Computed values

| Compound | System | Theory | Remark | Result |
|---|---|---|---|---|
| breakdown of Al(CH<sub>3</sub>)<sub>2</sub>I already adsorbed on copper (111) into Al(CH<sub>3</sub>)I* and CH<sub>3</sub>* | - | rev-vdW-DF2 | this method puts whole depositions too far uphill; a bond is so stretched that an adsorbate may be little more than its pieces | reaction energy at infinite separation of the adsorbed species 0.40 eV |
| reaction PhEt* → cyclo[C(CHCH3)CHCHCHCHCH]* + H* on Mo(110) | PhEt: ethylbenzene | r2SCAN+rVV10//rev-vdW-DF2 | not checked against measurements | reaction energy at infinite separation of the adsorbed species -0.85 eV |
| conversion of adsorbed CH2C(O)CHCHCHC and adsorbed oxygen into adsorbed CH2C(O)CCHCHC and adsorbed OH on Rh(211) | - | optB88-vdW//rev-vdW-DF2 | not checked against measurements | reaction energy at infinite separation of the adsorbed species -0.34 eV |
| W(110) with 5.3 Cl per nm² on its terrace | etch step *WOCl3 + *Cl → WOCl4(g) (the W is an adatom, and takes Cl from the terrace), 1.13 nm² cell | rev-vdW-DF2//r2SCAN+rVV10 | not checked against measurements | ΔE to the separated products 4.78 eV; energy of reaction to the adsorbed products, desorption energy not included 0.64 eV; E<sub>des</sub> of the gaseous product 4.14 eV |
| clean Ru(0001) surface | etch step ClF3(g) → Cl (on 3 Ru) + F (on 2 Ru) + 2 F (each on 3 Ru) (ClF3 breaking its Cl-F bond), surface unit cell of 1.01 nm² | r2SCAN+rVV10 | not checked against measurements | energy of the product relative to the separated reactants -10.22 eV |
| amorphous SiO2 with 4.1 OH per nm² | reaction O-H* + HfCp2Cl2 → O-Hf(C5H5)Cl2* + CpH (HfCp2Cl2 = dichlorobis(cyclopentadienyl)hafnium) at a full inhibitor layer of (dimethylamino)trimethylsilane (bound by SiMe3(NMe2) + H* → SiC3H9* + C2H7N; 2.8 per nm²), 1.45 nm² cell | HSE06-D3(BJ)//r2SCAN+rVV10 | not checked against measurements; a spectator ligand has slipped on or left its metal; one patch of a glass that a learned potential made; the slab has a lower form | final-state energy with products adsorbed, relative to reactants at infinite separation 3.05 eV |
| N<sub>2</sub>O* → NO* + N* on Ni(111) | - | r2SCAN+rVV10//rev-vdW-DF2 | not checked against measurements | reaction energy at infinite separation of the adsorbed species -1.28 eV |
| BPSG oxide with atomic ratios B/Si = 3/14 and P/Si = 2/14 (simulation cell Si<sub>28</sub>B<sub>6</sub>P<sub>4</sub>O<sub>75</sub>) | reaction Si-O + H2O → Si-OH + H-O of one molecule with one Si-O bond, site selected as typical, Si–O distance 1.62 Å, first shell of 4 O for the attacked Si and 2 Si for the leaving O, Si–O–Si = 143° | r2SCAN on r2SCAN+rVV10 geometries | the same calculation in r2SCAN+rVV10 missed its lab check on reaction energies; the glass is a bond-switching model | reaction energy relative to the gas-phase molecule and the pristine glass (negative = exothermic) 0.43 eV |
| the reaction SiCl3OCH(CH3)2* → CH3CH(CH3)O* + SiCl3* on Si-terminated C49-TiSi2(021) (axes a < c < b) | - | RPBE//rev-vdW-DF2 | not checked against measurements | reaction energy at infinite separation of the adsorbed species -0.34 eV |
| elementary step SiF<sub>2</sub>CH<sub>3</sub>* → SiFCH<sub>3</sub>* + F* at the Co/Si-terminated (100) surface of CoSi | - | rev-vdW-DF2 | not checked against measurements | reaction energy at infinite separation of the adsorbed species 0.48 eV |
| fluorinated β-Ga<sub>2</sub>O<sub>3</sub> (010) surface with an F coverage of 11.6 nm⁻² | ligand transfer F* + BCl3 → Cl* + BFCl2, which hands Cl to a top Ga atom (originally bonded to 3 F and 2 O; already with 2 Cl in place of as many F), surface unit cell of 1.37 nm² | r2SCAN+rVV10 | not checked against measurements; the ligand ends on another atom; the surface is metastable, as it has a lower form | energy of reaction between the separated reactants and the separated products -0.94 eV |
| clean GaAs(111)B(2×2) slab | reaction In(CH3)3(g) → In(CH3)2* + CH3* (dissociative adsorption) at two atoms of one trimer (bare As and bare As), surface cell area 1.66 nm² | HSE06-D3(BJ)//r2SCAN+rVV10 | not checked against measurements; other bonds change too | E(product) − E(separated reactants) -0.28 eV |
| reaction Mo((CH3)3CN)(N(CH3)2)2* → Mo(N(CH3)2)2* + (CH3)3CN* on Mo/N-terminated β-Mo2N(001) | - | r2SCAN+rVV10//rev-vdW-DF2 | this method puts whole depositions too far uphill | reaction energy at infinite separation of the adsorbed species 0.20 eV |
| SiF2I2* dissociation to SiFI2* + F* on Si-terminated RhSi(011), a MnP-type structure indexed with b < a < c | - | optB88-vdW//rev-vdW-DF2 | not checked against measurements | reaction energy at infinite separation of the adsorbed species -1.35 eV |
| bare TiN(100) slab | reaction [C6H5S]* + Ru(tmm)(CO)3 → [C6H5S]Ru(tmm)(CO)2* + CO (Ru(tmm)(CO)3 = tricarbonyl(trimethylenemethane)ruthenium) at a full inhibitor layer of benzenethiol (bound by PhSH → C6H5S* + ½ H2; 2.8 per nm²), less one molecule per cell,, 1.78 nm² surface unit cell | r2SCAN+rVV10 | not checked against measurements | final-state energy with products adsorbed, relative to reactants at infinite separation 0.19 eV; E(separated products) − E(separated reactants) 0.43 eV |
| H-covered AlN(0001)-2×2 with N adatoms | reaction SiH4(g) + H* → SiH3* + H2(g) (exchange with a surface group; the molecule's H atom bonds to the surface group's H atom, and the rest of the molecule stays on the surface) at a surface N adatom, 1.00 nm² cell | ωB97M-V//r2SCAN+rVV10 | not checked against measurements; the product isn't quite the equation's | ΔE<sub>rxn</sub> from the separated reactants to the adsorbed products, prior to desorption 2.31 eV |
| dissociation of adsorbed SiH<sub>3</sub>N(CH<sub>3</sub>)<sub>2</sub> into adsorbed N(CH<sub>3</sub>)<sub>2</sub> and SiH<sub>3</sub> on the Si-terminated Mo<sub>3</sub>Si(110) surface | - | optB88-vdW//rev-vdW-DF2 | not checked against measurements | reaction energy at infinite separation of the adsorbed species 0.46 eV |
| reaction Ni(EtCp)* → Ni(cyclo[C(CHCH3)CHCHCHCH])* + H* on Al/Ni-terminated NiAl(110) | - | optB88-vdW//rev-vdW-DF2 | this method puts whole depositions too far uphill | reaction energy at infinite separation of the adsorbed species 0.64 eV |
| the reaction IrCl(CO)2* → IrCl(CO)* + CO* on Ir(111) | - | r2SCAN+rVV10//rev-vdW-DF2 | this method puts whole depositions too far uphill | reaction energy at infinite separation of the adsorbed species -0.48 eV |
| bare amorphous InGaZnO4 | reaction Ta(NMe2)5 → Ta(NMe2)4* + NMe2* (dissociative adsorption), 1.16 nm² cell | HSE06-D3(BJ)//r2SCAN+rVV10 | not checked against measurements; one patch of a glass that a learned potential made; other bonds change too | E(product) − E(separated reactants) -3.86 eV |
| amorphous HfO<sub>2</sub> with 6.7 OH per 100 Å² of surface | reaction O-H* + HfI4 → O-HfI3* + HI at a full inhibitor layer of butylphosphonic acid (bound by BuPO3H2 + OH* → PC4H10O3* + H2O; 3.3 per nm²), 1.19 nm² surface unit cell | ωB97M-V//r2SCAN+rVV10 | not checked against measurements; one patch of a glass that a learned potential made | E(separated products) − E(separated reactants) -1.07 eV |
| the reaction cyclo[CH2CH2CH2CH2CH]* → cyclo[CH2CH2CH2CHCH]* + H* on Si/Ti-terminated Ti5Si3(0001) | - | RPBE//rev-vdW-DF2 | not checked against measurements; its magnetic state may differ from rev-vdW-DF2's; the program warned about an electronic state | reaction energy at infinite separation of the adsorbed species -0.56 eV |
| amorphous Si<sub>3</sub>N<sub>4</sub> with 4.3 NH<sub>2</sub> and 4.3 NH per 100 Å² of surface | reaction [C3H4F3S]* + MoCl5 → Cl* + [C3H4F3S]MoCl4 at a full inhibitor layer of CF3C2H4SH (bound by CF3C2H4SH + NH2* → C3H4SF3* + NH3; 3.4 per nm²), 1.16 nm² surface unit cell | optB88-vdW//r2SCAN+rVV10 | not checked against measurements; its edge-sharing tetrahedra may be unusually reactive; one patch of a glass that a learned potential made; the slab has a lower form | final-state energy with products adsorbed, relative to reactants at infinite separation -1.25 eV |